First-principles data

acid dissociation [VOCl2(OH)(H2O)2] ⇌ [VO2Cl2]⁻ + H⁺ + 2 H2O in water
functional: LC-ωPBE-D3(BJ)/SMD//B3LYP-D4 with no outer waters and a literature proton hydration energy
remark: the same calculation in ωB97M-V/SMD missed its lab check; the method's mean absolute error on like measurements is 4.1 log units
negative base-10 logarithm of the acid dissociation constant at 25 °C: -8.4

reaction [Ga(C3H2O4)(H2O)4]⁺(aq) ⇌ [Ga(C3H2O4)(OH)(H2O)3](aq) + H⁺(aq), ligand, in any protonation state: malonate
functional: r2SCAN-D4/SMD//B3LYP-D4 with no outer waters and a literature proton hydration energy
remark: the same calculation in ωB97M-V/SMD missed its lab check; the method's mean absolute error on like measurements is 4.0 log units
negative base-10 logarithm of the acid dissociation constant at 25 °C: 0.6